Sr₂OI₂ (No. 72), electrons in the conduction band by r2SCAN + SOC => maximum power factor divided by relaxation time at 600 K with a Seebeck coefficient magnitude of at least 100 μV/K 8.9 ×10¹⁰ W/(m K² s), maximum power factor divided by relaxation time at 900 K with a Seebeck coefficient magnitude of at least 100 μV/K 19 ×10¹⁰ W/(m K² s)
bismuth(V) fluoride (BiF₅) (No. 87), electrons in the conduction band by r2SCAN + SOC => maximum PF/τ at room temperature 3.9 ×10¹⁰ W/(m K² s), maximum PF/τ at 600 K 11 ×10¹⁰ W/(m K² s), maximum PF/τ at 900 K 19 ×10¹⁰ W/(m K² s)